Simulation summary

perturbation theory (r²SCAN) gives Bi6TeO12 (R-3, no. 148) (temperature: 900, bands: hse06, carriers: electrons, doping: 19) an electronic permittivity, as AMSET was given it of 5.5.

DFT-r2SCAN gives the spinel MnRh2O4(311) surface (remark: may be polar) a surface energy of 1.66 J/m2.

DFT-HSE06 gives Pb4CuSe4Br (P3m1) (wavelength: 248) a refractive index at 248 nm on HSE06's bands of 1.42 and a birefringence at 248 nm on HSE06's bands of 0.056.

r²SCAN+rVV10 gives the NO2F(021) surface (C2/c, no. 15) a surface energy of 0.11 J/m2.